Calculated properties

MgCd3Zn2Se6 in P3m1 was studied in GGA-PBEsol, where its bulk modulus equals 54 GPa. Within HSE, PbSn4GeSi2 in I-4 is found to have an energy of formation of 0.15 eV per atom. Within HSE, AgInSSe in R-3m is found to have a calculated smallest direct gap of 0.838 eV and a hole mass (harmonic mean over directions) of 0.545 m_e. ZnPrLaCa in I4/mmm was studied in GGA-PBEsol, where its lattice constant a equals 5.371 Å, its lattice constant c equals 17.22 Å, its density equals 5.151 g/cm³ and its mean distance to the nearest neighbour equals 3.245 Å.